Simulation summary

Calculations on HfZrLiCuSn4 [Pmm2, orthorhombic] with MACE-MPA-0 (machine-learned potential) yield a lowest zone-centre optic mode frequency (negative when imaginary) of 58.76 cm^-1. Calculations on ordered Tl2S2.5Te0.5 [I4/m, tetragonal] with SevenNet-l3i5 (machine-learned potential) yield a lowest zone-centre optic mode frequency (negative when imaginary) of -153.4 cm^-1. With rVV10, we obtain for C28H22O2S4 [P2_1/c, monoclinic] (1 GPa) a lowest zone-centre optic mode frequency (negative when imaginary) of 17.68 cm^-1. Calculations on C6H4BCl3N2Se [C2/m] with rVV10 yield a lowest zone-centre optic mode frequency (negative when imaginary) of 54.01 cm^-1. With DFT-PBEsol, we obtain for Fe3GaN [Cmcm, orthorhombic] a lowest zone-centre optic mode frequency (negative when imaginary) of 100.0 cm^-1. Calculations on In4B3As7 [R3m, rhombohedral] with PET-OMAD-S (machine-learned potential) yield a lowest zone-centre optic mode frequency (negative when imaginary) of 23.53 cm^-1. Calculations on Co6Pd5Ni [Immm, orthorhombic] with EAM (force field) (remark: doubtful: it relaxed to a cell whose proportions differ from the given one's by over 8%) yield a lowest zone-centre optic mode frequency (negative when imaginary) of 90.90 cm^-1. With MACE-MPA-0 (machine-learned potential), we obtain for CaFeCl5 [C2/c] (remark: not the ground state) a lowest zone-centre optic mode frequency (negative when imaginary) of -61.29 cm^-1.